Calculated properties

RPA@r²SCAN predicts that strontium hexafluorogermanate (R-3m) has an energy of formation of -3.3 eV per atom.

MS0 gives Na$_2$AcYTe$_2$S$_2$ (P2/m) (remark: doubtful: the cell and its end members may not have kept one structure) an energy of mixing from Na2AcYS4 and Na2AcYTe4 in the P2/m structure of 77.27 meV/atom.

PET-MAD-S 1.6 (machine-learned potential) predicts that KTlH$_2$Cl$_4$ (I422) has a bulk modulus of 18 GPa.

DFT (PBEsol) gives LaPdZnSi$_2$ (I-4m2) a lowest optical phonon at the zone centre (negative if imaginary) of 91.31 cm⁻¹.

DFT (PBEsol) gives SrAuPdSi$_2$ (I-4m2) a resistivity times mean free path, ρλ (in the basal plane) of 13.76 10⁻¹⁶ Ω m², a resistivity times mean free path, ρλ (along c) of 10.82 10⁻¹⁶ Ω m², a Poisson's ratio (Hill average) of 0.299, a longitudinal speed of sound in a polycrystal of 4.598 km/s, a transverse speed of sound in a polycrystal of 2.460 km/s and an elastic Debye temperature of 308.3 K.

M06-SX predicts that MgIn$_4$As$_4$Se (R3m) has a calculated band gap of 0.6 eV.

vdW-DF-cx predicts that lithium nitride (Pm-3m) (-1% uniaxial strain along [001]) has an energy relative to the unstrained cell of 0.527 meV/atom and a uniaxial stress, positive in tension of -1.095 GPa.

DFT (r2SCAN) predicts that Pd$_3$AgAuSn (Pm) has a volume of 17 Å³ per atom.

DFT (r2SCAN) predicts that Mn2CoGa (F-43m) (+2.4% biaxial strain in the (001) plane) has a density of 7.666 g/cm³, a mean distance to the nearest neighbour of 2.562 Å, a shortest distance from Ga to its first shell of neighbours of 2.562 Å, a longest distance from Ga to its first shell of neighbours of 2.562 Å and a strain normal to the (001) plane of -3.705 %.

DFT (r2SCAN) gives orthorhombic magnesium silicon nitride (Pna2$_1$) an energy of formation of -1.4 eV per atom.

DFT (PBEsol) predicts that Ca$_2$MgSbAs (Cmc2$_1$) has a bulk modulus of 43 GPa.

DFT (PBEsol) gives In$_2$AlGaN$_3$Sb (Pm) a bulk modulus of 104 GPa.

DFT (PBEsol) predicts that NaLi3H4Se4 (C2) has a hole mass (harmonic mean over directions) of 0.906 m_e, a shear modulus (Hill average) of 5.73 GPa, a Young's modulus (Hill average) of 15.33 GPa, a highest zone-centre vibration of the computed cell of 2264 cm⁻¹, an energy of mixing from LiHSe and NaHSe in the Cc structure of 6.705 meV/atom and a Poisson's ratio (Hill average) of 0.338.

hybrid DFT (HSE06) predicts that B2 AuZn has a calculated band gap of 0.0 eV. Measurements on AuZn (Pm-3m) find a band gap of 0 eV (CsCl type, a metal, no gap).

DFT (r2SCAN) gives HfVF$_6$ (Fm-3m) a calculated band gap of 2.4 eV.

DFT (r2SCAN) predicts that CdRuF$_6$ (R-3) (remark: doubtful: the run may have ended in a false, metastable or unconverged electronic or spin state) has a lowest optical phonon at the zone centre (negative if imaginary) of -988.1 cm⁻¹.

hybrid DFT (HSE06) predicts that KSe$_8$ (I-4m2) has a density of states within about 0.4 eV of the Fermi level of 0.373 states/eV per atom and a highest zone-centre vibration of the computed cell of 320.0 cm⁻¹.

hybrid DFT (HSE06) predicts that HgAl$_2$Se$_2$ (R-3m) (on the lattice of HgGa2Se2) has a mean distance to the nearest neighbour of 2.721 Å and a mean distance from the Al site to its 4 nearest neighbours of 2.483 Å.

PET-OMAD-S (machine-learned potential) predicts that Sc2GeS (R-3m) has a volume of 19 Å³ per atom.

TASK gives W$_2$Ta (Cmcm) (on the lattice of W2Mo) a calculated band gap of 0.0 eV.

DFT (PBEsol) predicts that Sr$_2$IrSnN$_2$ (Pmmm) has a lowest optical phonon at the zone centre (negative if imaginary) of -31.24 cm⁻¹.

PET-OMat-S+D3(BJ) (machine-learned potential) gives Ba2MgS2I2 (I4/mmm) an elastic constant C44 of 13.72 GPa, a Poisson's ratio (Hill average) of 0.265, a longitudinal speed of sound in a polycrystal of 3.631 km/s, a transverse speed of sound in a polycrystal of 2.054 km/s and an elastic Debye temperature of 216.1 K.

SCAN predicts that FePtNi$_2$ (P4/mmm) has a density of states within about 0.2 eV of the Fermi level of 0.532 states/eV per atom, a mean Fermi velocity of 3.978 10⁵ m/s, a spin polarisation near the Fermi level of -62.46 % and a largest spin moment on one atom of 3.341 μB.

DFT (PBEsol) gives Cs$_2$Al$_2$P$_2$S (C2/m) (+2% biaxial strain in the (001) plane, other dimensions held) an energy relative to the unstrained cell of 5.693 meV/atom and a mean in-plane stress, positive in tension of 1.603 GPa.